DFT results

1. wurtzite-structure Al0.75Sc0.25N containing 2.08 at.% magnesium and 2.08 at.% silicon relative to total cations, 0 GPa, Al34Sc12SiMgN48 quasirandom supercell, single configuration, one polar domain: r²SCAN (remark: not checked against measurements) stiffness tensor element c11 328 GPa, stiffness tensor element c12 143 GPa, stiffness tensor element c13 125 GPa, stiffness tensor element c33 254 GPa, stiffness tensor element c44 104 GPa
2. polar orthorhombic (Pca21) HfO2 with Ba on 3.12% of the cation sites and compensating vacancies on 1.56% of the O sites, (111) film at +3% biaxial strain, one quasi-random Hf31BaO63 cell, single domain, axis 1 the long one and 3 along the polarization as counted from fluorite: r²SCAN+rVV10 (remark: not checked against measurements) stiffness tensor element c11 172 GPa, stiffness tensor element c22 337 GPa, stiffness tensor element c33 336 GPa, stiffness tensor element c23 85 GPa, stiffness tensor element c13 17 GPa, stiffness tensor element c12 49 GPa
3. zirconium-doped wurtzite Al0.75Sc0.25N (6.25% of the cation sites) with 2.08% compensating cation vacancies, (0001) film, biaxial strain ε = -1%, one Al32Sc12Zr3N48 quasirandom cell, no domain walls: LDA (remark: not checked against measurements) stiffness tensor element c11 306 GPa, stiffness tensor element c12 167 GPa, stiffness tensor element c13 135 GPa, stiffness tensor element c33 218 GPa, stiffness tensor element c44 97 GPa
4. polar orthorhombic (Pca21) ZrO2 with Ce on 6.25% of the cation sites, with the dopants filling adjacent cation planes in turn, normal to the polar phase's b axis, stress-free, Zr30Ce2O64 cell, single domain, axis 1 the long one and 3 along the polarization as counted from fluorite: LDA (remark: not checked against measurements) stiffness tensor element c11 390 GPa, stiffness tensor element c22 387 GPa, stiffness tensor element c33 363 GPa, stiffness tensor element c23 134 GPa, stiffness tensor element c13 130 GPa, stiffness tensor element c12 165 GPa